First-principles data

InGaZnO₄ (amorphous, quench rate = 3 K/ps), Ga atom (bonded to 4 O; 3.44 Å from the defect) at an O vacancy (charge 0; the missing O was bonded to 1 Ga and 3 Zn; nearest metals Ga at 1.6 Å, Zn at 1.8 Å, Zn at 1.8 Å, Zn at 3.1 Å and Ga at 3.4 Å) by r²SCAN (remark: not checked against measurements; a learned potential made the glass; with the core hole its sign may differ) -> initial-state contribution to the Ga 1s binding energy shift from the average over Ga atoms in the defect-free film 0.16 eV, initial-state Ga 1s core-level shift (CLS) from the same atom's binding energy in the pristine structure 0.02 eV